formula & space group & case & functional & remark & maximum zone-center phonon frequency (no LO-TO splitting) [1/cm] \\
\hline
rock-salt scandium monosulfide & Fm$\bar{3}$m & (001)-plane biaxial strain: +2% & WC & without LO-TO splitting & 334 \\